crystal	system	functional	remark	result
Sc_Al or Sc_In at the In0.5Al0.5As/InP(001) interface	1.43×10¹⁴ per cm²	HSE06	-	substitutional impurity energy on the indium site in the bulk region of InP, referenced to the principal interface site 0.01 eV; relative energy (substituting for In in atomic layer 3 of InP, vs. main interface site) 0.00 eV; substitutional impurity energy on the aluminum site in the bulk region of In0.5Al0.5As, referenced to the principal interface site 0.21 eV
substitutional W on the Ti site at the Ti5Si3(0001)/Si(111) interface	1.95×10¹⁴ per cm²	r2SCAN	the contact is strongly strained; an idealized interface; this method failed its lab check	interstitial energy in the silicon interior with respect to the main interface site 3.92 eV; E(Ti site, 1st atomic layer of Ti5Si3) − E(main interface site) 0.15 eV; substitutional impurity energy on the titanium site in the second atomic plane of Ti5Si3, referenced to the principal interface site 0.00 eV; relative energy (substituting for Ti in atomic layer 3 of Ti5Si3, vs. main interface site) 0.29 eV; substitutional impurity energy on the titanium site in the bulk region of Ti5Si3, referenced to the principal interface site -0.10 eV
Ga_(Ge,Si) at the NiSi0.5Ge0.5(10-1)/Si0.5Ge0.5(111) interface	1.88×10¹⁴ per cm²	r2SCAN	an idealized interface; this method failed its lab check	substitutional impurity energy on the germanium site in the second atomic plane of NiSi0.5Ge0.5, referenced to the principal interface site 0.11 eV; substitutional impurity energy on the germanium site in the bulk region of NiSi0.5Ge0.5, referenced to the principal interface site 0.22 eV
substitutional Mo on the Ni site at the NiSi2(111)/Si(111) interface, type B orientation	1.95×10¹⁴ per cm²	HSE06	another sort of site lies lower; a nearly equal site gives another shift; a lone dopant may differ; an idealized interface; the same calculation in r2SCAN failed its lab check	substitutional impurity energy on the nickel site in the second atomic plane of NiSi2, referenced to the principal interface site -0.01 eV; relative energy (substituting for Si in atomic layer 3 of NiSi2, vs. main interface site) -0.85 eV; substitutional impurity energy on the nickel site in the bulk region of NiSi2, referenced to the principal interface site -0.87 eV
Na as an interstitial at the interface of SiO2 on Si(110), graded model	1.59×10¹⁴ per cm²	HSE06	energies inside the insulator are largely the cost of charging the slab; an idealized interface; this method failed its lab check	interstitial energy in the silicon interior with respect to the main interface site 2.31 eV; interfacial interstitial energy relative to the main interface site 0.00 eV
Ge_Si substitutional impurity at the TiN(001)∥Si(001) interface	1.35×10¹⁴ per cm²	r2SCAN	an idealized interface; this method failed its lab check	substitutional impurity energy in the bulk of the silicon, referenced to the principal interfacial site 0.16 eV; relative energy (Si site in the 7th atomic layer of Si vs. main interface site) 0.16 eV; energy for Si-site substitution in the third atomic layer of Si with respect to the main interfacial site 0.10 eV; site energy when replacing a host atom in the second silicon atomic layer, with the main interface site taken as zero 0.09 eV; substitutional impurity energy in the first atomic plane of silicon, referenced to the principal interfacial site 0.00 eV
Zn in place of Ga at the interface of TiN(111) on GaN(10-10)	3.03×10¹⁴ per cm²	r2SCAN	a lone dopant may differ; an idealized interface; this method failed its lab check on Si and Ge	substitutional impurity energy on the gallium site in the bulk region of GaN, referenced to the principal interface site 1.55 eV; E(Ga site, 6th atomic layer of GaN) − E(main interface site) 1.42 eV; relative energy (substituting for Ga in atomic layer 3 of GaN, vs. main interface site) 0.89 eV; substitutional impurity energy on the gallium site in the second atomic plane of GaN, referenced to the principal interface site 0.50 eV; E(Ga site, 1st atomic layer of GaN) − E(main interface site) 0.00 eV
C_Ge or C_Si at the Si0.75Ge0.25/Si(110) interface	1.19×10¹⁴ per cm²	r2SCAN	the alloy is an ordered stand-in	substitutional impurity energy in the bulk of the silicon, referenced to the principal interfacial site 0.07 eV; ΔE vs. main interface site (Si site, atomic layer 5 of Si) 0.06 eV; energy for Si-site substitution in the third atomic layer of Si with respect to the main interfacial site 0.04 eV; site energy when replacing a host atom in the second silicon atomic layer, with the main interface site taken as zero 0.01 eV; substitutional impurity energy in the first atomic plane of silicon, referenced to the principal interfacial site 0.00 eV; E(Si site, 1st atomic layer of Si0.75Ge0.25) − E(main interface site) 0.01 eV
In in place of Si at the interface of Ti5Si3(0001) on Si(111)	1.95×10¹⁴ per cm²	r2SCAN	another sort of site lies lower; the contact is strongly strained; an idealized interface; this method failed its lab check	substitutional impurity energy in the bulk of the silicon, referenced to the principal interfacial site 1.58 eV; relative energy ΔE (Si site, Si atomic layer 6, main interface site = 0) 1.50 eV; energy for Si-site substitution in the third atomic layer of Si with respect to the main interfacial site 1.03 eV; site energy when replacing a host atom in the second silicon atomic layer, with the main interface site taken as zero 0.00 eV; substitutional impurity energy in the first atomic plane of silicon, referenced to the principal interfacial site 0.44 eV; substitutional impurity energy on the silicon site in the bulk region of Ti5Si3, referenced to the principal interface site 1.84 eV
P_(Ge,Si) at the NiSi0.5Ge0.5(10-1)/Si0.5Ge0.5(111) interface	1.88×10¹⁴ per cm²	r2SCAN	an idealized interface; this method failed its lab check	substitutional impurity energy on the germanium site in the bulk region of NiSi0.5Ge0.5, referenced to the principal interface site 0.62 eV
Sn in place of Ge at the interface of NiGe(212) on Ge(001)	1.55×10¹⁴ per cm²	r2SCAN	the contact is strongly strained; an idealized interface; this method failed its lab check	substitutional impurity energy in the bulk of the germanium, referenced to the principal interfacial site 0.41 eV; relative energy (Ge site in the 7th atomic layer of Ge vs. main interface site) 0.39 eV; energy for Ge-site substitution in the third atomic layer of Ge with respect to the main interfacial site 0.12 eV; site energy when replacing a host atom in the second germanium atomic layer, with the main interface site taken as zero 0.02 eV; substitutional impurity energy in the first atomic plane of germanium, referenced to the principal interfacial site 0.00 eV; relative energy (substituting for Ge in atomic layer 3 of NiGe, vs. main interface site) 0.04 eV
Pt in place of Ni at the interface of NiSi2(110) on Si(110)	1.59×10¹⁴ per cm²	HSE06	another sort of site lies lower; an idealized interface; the same calculation in r2SCAN failed its lab check	substitutional impurity energy in the first atomic plane of silicon, referenced to the principal interfacial site 0.03 eV; E(Ni site, 1st atomic layer of NiSi2) − E(main interface site) 0.00 eV; substitutional impurity energy on the nickel site in the bulk region of NiSi2, referenced to the principal interface site 0.30 eV